PBEsol predicts that Pca2₁ Hf₀.₅Zr₀.₅O₂ (Hf₁₆Zr₁₆O₆₄ SQS supercell, one configuration, matched to the polar phase's (101) plane at 0% biaxial strain, own lowest-energy orientation) (remark: not checked against measurements) has an energy relative to the polar orthorhombic Pca2_1 film of 0.0 meV per formula unit.
PBEsol gives antipolar orthorhombic (Pbca) ZrO₂ doped with 3.12 cat.% Zn, charge-compensated by oxygen vacancies on 1.56% of the O sites (Zr₃₁ZnO₆₃ SQS supercell, one configuration, matched to the polar phase's (001) plane at 0% biaxial strain, own lowest-energy orientation) (remark: not checked against measurements) an energy relative to the polar orthorhombic Pca2_1 film of -5.8 meV per formula unit.
LDA gives vacancy-compensated In-doped Pca2₁ ZrO₂, In on 6.25% of cation sites and vacancies on 1.56% of O sites (Zr₃₀In₂O₆₃ SQS supercell, one configuration, matched to the polar phase's (111) plane at 0% biaxial strain, own lowest-energy orientation) (remark: not checked against measurements) an energy relative to the polar orthorhombic Pca2_1 film of 0.0 meV per formula unit.
PBEsol predicts that antipolar orthorhombic (Pbca) HfO₂ doped with 3.12 cat.% Be, charge-compensated by oxygen vacancies on 1.56% of the O sites (Hf₃₁BeO₆₃ SQS supercell, one configuration, matched to the polar phase's (001) plane at -2% biaxial strain, own lowest-energy orientation) (remark: not checked against measurements) has an energy relative to the polar orthorhombic Pca2_1 film of -34.3 meV per formula unit.
LDA predicts that monoclinic P21/c Hf₀.₅Zr₀.₅O₂ with 3.12% cation-site Ba doping and 1.56% of O sites vacant for charge compensation (Zr₁₆Hf₁₅BaO₆₃ SQS supercell, one configuration, matched to the polar phase's (001) plane at +3% biaxial strain, own lowest-energy orientation) (remark: not checked against measurements) has an energy relative to the polar orthorhombic Pca2_1 film of -89.4 meV per formula unit.
r2SCAN+rVV10 predicts that HfO₂ in the tetragonal P42/nmc structure with Ba replacing 6.25% of the cations, charge-balanced by vacancies on 3.12% of the O sites (Hf₃₀Ba₂O₆₂ SQS supercell, one configuration, matched to the polar phase's (001) plane at 0% biaxial strain, own lowest-energy orientation) (remark: this method missed its lab check; the tetragonal cell is distorted, and is tetragonal only on average) has an energy relative to the polar orthorhombic Pca2_1 film of 23.8 meV per formula unit.
PBEsol predicts that lanthanum and niobium co-doped HfO₂, monoclinic P21/c polymorph, 6.25% and 6.25% of cation sites respectively (Hf₂₈La₂Nb₂O₆₄ SQS supercell, one configuration, matched to the polar phase's (001) plane at +2% biaxial strain, own lowest-energy orientation) (remark: not checked against measurements) has an energy relative to the polar orthorhombic Pca2_1 film of -70.6 meV per formula unit.
PBEsol gives antipolar orthorhombic (Pbca) Hf0.5Zr0.5O2 with Ba on 6.25% of the cation sites and compensating vacancies on 3.12% of the O sites (clamped to the polar phase's (111) plane at -2% biaxial strain, in its own lowest orientation, one quasi-random Hf15Zr15Ba2O62 cell) (remark: not checked against measurements) an energy relative to the polar orthorhombic Pca2_1 film of -33.9 meV per formula unit.